Computed values

| Compound | Space group | System | Method | Remark | A_iso(²⁹Si) [MHz] | Anisotropic part b of the silicon-29 hyperfine interaction (where A∥ = a + 2b) [MHz] |
|---|---|---|---|---|---|---|
| diamond cubic Si | Fd-3m | Ga on Si's site next to interstitial Cr, charge +1, spin 2, about Cs symmetry, nucleus: Si with 3 Si at 2.34 to 2.39 Å, 1 Ga at 2.45 Å and 1 Cr at 2.76 Å, 2.76 Å from the atom with the most spin | DD-PBE0 on HSE06 geometries | the isotropic part lacks core polarization | -2.86 | -2.34 |
| 4H-SiC | P63mc | Sc on Si's site next to vanadium (V, which isn't a vacancy) on Si's site, 4H polytype, charge -1, spin 1/2, on the quasi-cubic site of Si and the quasi-cubic site of Si, about C1 symmetry, nucleus: Si with 4 C at 1.86 to 1.89 Å, 3.07 Å from the atom with the most spin, mean of 2 alike | DD-PBE0 on HSE06 geometries | the isotropic part lacks core polarization | -27.0 | -1.64 |
| beta-silicon nitride | - | vanadium substituting for Si, charge 0, spin 1/2, about Cs symmetry, nucleus: Si with 4 N at 1.72 to 1.73 Å, 3.08 Å from the atom with the most spin | PBEsol on HSE06 geometries | the isotropic part lacks core polarization | -17.7 | -1.42 |
| α-quartz SiO2 | P3221 | C on O's site next to S on O's site, charge +1, spin 1/2, about C1 symmetry, nucleus: Si with 3 O at 1.61 Å and 1 C at 1.86 Å, 1.86 Å from the atom with the most spin | PBEsol on HSE06 geometries | the isotropic part lacks core polarization | 32.7 | 0.72 |
| ZrSiO4 | I41/amd | F on O's site next to a vacancy of O, charge -2, spin 1/2, about Cs symmetry, nucleus: Si with 4 O at 1.63 to 1.67 Å, 2.8 Å from the atom with the most spin | HSE | the isotropic part lacks core polarization | 3.94 | 0.60 |
| zinc-blende Si₀.₅Ge₀.₅ | - | Co substituting for Si (CoSi), an ordered alloy, charge 0, spin 1/2, about C3v symmetry, nucleus: Si with 4 Ge at 2.40 to 2.41 Å, 3.89 Å from the atom with the most spin, mean of 6 alike | HSE | may be spin-contaminated; the isotropic part lacks core polarization | -3.18 | 3.29 |
| monoclinic zirconium dioxide | No. 14 | Si substituting for Zr neighboring Si substituting for Zr (SiZr–SiZr), charge -1, spin 1/2, about C1 symmetry, nucleus: Si with 6 O at 1.78 to 1.87 Å, part of the defect, 3.31 Å from the atom with the most spin | PBEsol on HSE06 geometries | this charge is never the stable one; the isotropic part lacks core polarization | -93.8 | -1.31 |